When NbCo2B4 [Immm] is calculated with r2SCAN, the G is 210 GPa and the Young's modulus E is 512 GPa.